Simulation summary

We ran RPA@r²SCAN on Cr1 Fe3 Ti4 (space group P4/mmm, #123) (remark: doubtful: it includes the strain energy of another functional's geometry) and found that its E_form is -0.23 eV/atom. We ran HSE06 on CdZn6Se7 (space group R3m) (+1.5% biaxial strain in the (0001) plane) and found that its m_e* is 0.13 m_e.